Calculated properties

| Compound | Space group | System | Method | Remark | Result | experimental value |
|---|---|---|---|---|---|---|
| ilmenite NiTiO3 | R-3 | Cd substituting for Ni, 1 in 8 | DFT-HSE06 | not the ground state | calculated widest band gap in the vicinity of the Fermi level 4.157 eV; calculated E_gap (HOMO-LUMO) 4.157 eV; net magnetic moment of the simulation cell (spin only) 14 μ_B; largest local spin magnetic moment μ_spin 1.746 μ_B | - |
| Cu3AsS4 | P-43m, #215 | In_{As}, 1 in 4 | vdW-DF-C09 | doubtful: it includes the strain energy of another functional's geometry | substitutional energy -1.3 eV | - |
| (0 0 1)-oriented CaCuO2 surface | Cmcm, #63 | 3.8 Å film | DFT-HSE06 | - | calculated Eg 1.3 eV | bulk CaCuO2 (P4/mmm): band gap 1.5 eV |
| In4Ga4S3Se5 | P3m1, #156 | V_{Ga}^0 (next to 1 In and 3 S), 48-atom cell | r²SCAN+D3(BJ) | doubtful: the moment doesn't fit the electron count, so bands are partly filled on this k-mesh | net magnetic moment of the simulation cell (spin only) 0.625 μ_B; largest local spin magnetic moment μ_spin 0.051 μ_B | - |
| zinc-blende InSb | F-43m, #216 | Hg_{In}, 1 in 16 | DFT-r2SCAN | - | length of lattice vector a 6.545 Å; average bond length at the dopant site (4 nearest neighbors) 2.801 Å; relative change in volume per atom -0.583 % | - |
| stannite-type Cu2HgGeS4 | - | Si_{Cu}, 25% Si | DFT-HSE06 | - | calculated widest band gap in the vicinity of the Fermi level 1.276 eV; calculated E_gap (HOMO-LUMO) 0.000 eV | undoped Cu2HgGeS4 (high-temperature orthorhombic, Pmn21): band gap 1.6 eV |
| (0 1 0)-oriented Nb4W3 surface | Cm, #8 | 4.8 Å film | EV93 | - | density of states within about 0.2 eV of the Fermi energy 1.034 states/eV per atom | - |
| LuInTeSe | Cm, #8 | - | DFT-HSE06 | - | density ρ 6.454 g/cm^3; average distance from each atom to its closest neighbor 2.921 Å; length of lattice vector a 7.236 Å; lattice parameter b 12.54 Å; lattice constant c 9.022 Å; lattice parameter β (conventional cell) 110.5 deg | - |
| La3Pt4Ga4 | C2/m, #12 | Ni_{Pt} (6-fold site), 1 in 12 | DFT-r2SCAN | - | substitutional energy 1.5 eV | - |
| NbIrCo4 | F-43m | Ni substituting for Co, 1 in 16 | DFT-PBEsol | - | density of states within about 0.4 eV of the Fermi energy 1.354 states/eV per atom; spin polarisation in the vicinity of the Fermi level -45.40 %; net magnetic moment of the simulation cell (spin only) 20.27 μ_B; largest local spin magnetic moment μ_spin 1.367 μ_B | - |
| RhPdCuAl | F-43m, #216 | Al_{Rh}^0, 32-atom cell | DFT-r2SCAN | - | mean radial displacement of the defect's first coordination shell (positive outward) 0.050 Å; maximum host-atom displacement 0.135 Å | - |
| Ti6FeGe2 | P-62m, #189 | V_{Ti}^0 (13-fold site), 27-atom cell | DFT-r2SCAN | - | density of states within about 0.4 eV of the Fermi energy 0.978 states/eV per atom | - |
| Mg2Cd3STe4 | R3m, #160 | - | DFT-r2SCAN | - | CBM effective mass 0.15 m_0 | - |
| Y4Ag3Zn | P4/mmm, #123 | - | DFT-PBEsol | - | K0 74 GPa | - |
| Ti4CrPd3 | P4/mmm | - | DFT-PBEsol | - | lowest zone-centre optic mode frequency (negative when imaginary) 63.20 cm-1 | - |
| Ga6AlN7 | I-4m2, #119 | - | SevenNet-l3i5+D3(BJ) (machine-learned potential) | - | K0 181 GPa | - |
| ordered Hf0.5Zr0.5V2 | F-43m, #216 | - | DFT-PBEsol | - | density of states within about 0.4 eV of the Fermi energy 1.859 states/eV per atom | - |
| Ba2GeSe4 | P21/m | Fe substituting for Ge, 1 in 4 | DFT-r2SCAN | - | length of lattice vector a 7.138 Å; lattice parameter b 6.981 Å; lattice constant c 9.233 Å; average bond length at the dopant site (4 nearest neighbors) 2.332 Å; relative change in volume per atom -1.291 % | - |
| Ga3AlNP3 | Pmm2 | In substituting for Ga (site 3 of 3), 1 in 12 | mTASK | - | calculated widest band gap in the vicinity of the Fermi level 1.696 eV; calculated E_gap (HOMO-LUMO) 1.696 eV | - |
| FeCo2NiB4 | Pm, #6 | Al_{Fe}, 1 in 4 | DFT-r2SCAN | - | substitutional energy 0.9 eV | - |
| HfZr2N | Immm, #71 | O_{i}^0, 36-atom cell | DFT-r2SCAN | - | density of states within about 0.4 eV of the Fermi energy 0.503 states/eV per atom | - |
| V6CrGa | Pm-3, #200 | - | DFT-r2SCAN | - | polycrystalline Poisson's ratio ν (Hill average) 0.321; isotropic aggregate VP 6.707 km s⁻¹; aggregate shear-wave velocity VS 3.441 km s⁻¹; elastic-constant Debye temperature TD 487.2 K | - |
| Ti6C5 | - | (110) film, about 9 Å thick | DFT-HSE06 | - | calculated Eg 0.0 eV | - |
| 4H(b)-TaSe2 | - | Si_{Se} (site 1 of 2), 1 in 24 | DFT (LDA) | doubtful: it includes the strain energy of another functional's geometry | substitutional energy 2.0 eV | - |